Zr₃FeRu₂ [P4/mmm, tetragonal] was studied in r2SCAN, where its G equals 78.8 GPa, its modulus of elasticity equals 205 GPa, its Poisson's coefficient ν equals 0.30, its density equals 8.67 g cm⁻³, its K equals 170 GPa and its universal elastic anisotropy (A_U) equals 0.57.

Within r2SCAN, LaAlTeO6 [P-31c] is found to have a G of 66.0 GPa, a modulus of elasticity of 173 GPa, a Poisson's coefficient ν of 0.31, a density of 5.54 g cm⁻³, a K of 148 GPa and a universal elastic anisotropy (A_U) of 1.0.

Within r2SCAN, YZrAs₂ [R-3m, rhombohedral] is found to have a G of 64.2 GPa, a modulus of elasticity of 160 GPa, a Poisson's coefficient ν of 0.24, a density of 6.16 g cm⁻³, a K of 103 GPa and a universal elastic anisotropy (A_U) of 0.98.

Within r2SCAN, CoNi₇Si₈ [P-1, triclinic] is found to have a G of 92.5 GPa, a modulus of elasticity of 238 GPa, a Poisson's coefficient ν of 0.29, a density of 6.08 g cm⁻³, a K of 185 GPa and a universal elastic anisotropy (A_U) of 2.2.

Nb₃Mo₃AlSn [R3, rhombohedral] was studied in r2SCAN, where its G equals 94.4 GPa, its modulus of elasticity equals 244 GPa, its Poisson's coefficient ν equals 0.30, its density equals 8.75 g cm⁻³, its K equals 199 GPa and its universal elastic anisotropy (A_U) equals 0.26.

Within r²SCAN+rVV10, La6Bi3SbAs2 [C2/m] is found to have a G of 34.7 GPa, a modulus of elasticity of 87.0 GPa, a Poisson's coefficient ν of 0.25, a density of 7.12 g cm⁻³, a K of 59.1 GPa and a universal elastic anisotropy (A_U) of 1.3.

Within r2SCAN, La₃Mg₃IrAu₂ [P-62m, hexagonal] is found to have a G of 20.0 GPa, a modulus of elasticity of 54.5 GPa, a Poisson's coefficient ν of 0.36, a density of 8.08 g cm⁻³, a K of 65.9 GPa and a universal elastic anisotropy (A_U) of 0.38.

Within r²SCAN+U, Ba3FeIr2O9 [P63/mmc] is found to have a G of 58.8 GPa, a modulus of elasticity of 154 GPa, a Poisson's coefficient ν of 0.31, a density of 8.13 g cm⁻³, a K of 138 GPa and a universal elastic anisotropy (A_U) of 0.32.